Simulation summary

## tetragonal scandium zirconium niobium oxide (ScZr₂NbO₈) (No. 82)
GW (G₀W₀@r²SCAN) results
theoretical direct band gap: 5.193 eV

## LiAgCu (Imm2)
DFT-r2SCAN results
ρ(300 K): 5.0 uOhm cm

## tetragonal lanthanum platinum germanide (LaPt₂Ge₂) (No. 139), same cell size and shape as LaFe₂Ge₂
DFT-HSE06 results
theoretical band gap: 0.00 eV
lab value: unstrained LaPt2Ge2 (P21/c): band gap 0 eV (a metal, no gap)

## hexagonal rubidium yttrium cesium sulfide (RbY₂CsS₄) (No. 187)
BEEF-vdW results
bulk modulus K: 41 GPa

## tetragonal NiAg₄Al₅ intermetallic (No. 123)
DFT-PBEsol results
near-Fermi-level density of states (DOS, window half-width ≈ 0.2 eV): 0.322 states/eV per atom

## tetragonal NiAu₂ intermetallic (No. 139)
PET-OMat-S (machine-learned potential) results
remark: without LO-TO splitting
top zone-centre optical mode: 205 cm^-1

## Li2MgCdAs2 (P-4m2)
DFT-HSE06 results
ω_max(Γ) of the simulation cell: 369.4 cm^-1

## monoclinic Pb₄SSe₂Te (No. 10)
HISS+SOC results
remark: doubtful: the gap is so narrow that the bands may be crossed or inverted
theoretical band gap: 0.13 eV